First-principles data

Mg₃MoN₄ [Pmn2₁] by DFT (r2SCAN) (remark: signs depend on the cell's orientation) → Pockels tensor component r13 (electronic part) -0.80 pm/V, Pockels tensor component r51 (electronic part) -0.78 pm/V, Pockels tensor component r42 (electronic part) -0.76 pm/V, Pockels tensor component r23 (electronic part) -0.82 pm/V, Pockels tensor component r33 (electronic part) 0.44 pm/V
Ag2Ga2GeO6 [C2/m], at 300 K by DFT (r2SCAN) → third- to second-order force ratio F3/F2 in percent at classical thermal displacements 14, percent 4-phonon contribution to τ⁻¹ of heat-carrying phonons 13, percentage contribution of tunneling to thermal conductivity 3
Dy₃FeGaS₇ [P6₃] by r2SCAN and HSE06 (remark: signs depend on the cell's orientation) → piezoelectric polarisation per unit strain, e14 0.00 C/m2, piezoelectric polarisation per unit strain, e15 -0.15 C/m2, piezoelectric polarisation per unit strain, e31 0.00 C/m2, piezoelectric polarisation per unit strain, e33 1.00 C/m2
Mn₅Ga₆ [C2/m] by DFT (r2SCAN) → mean force-constant self-term for Mn 111 N/m, mean force-constant self-term for Ga 101 N/m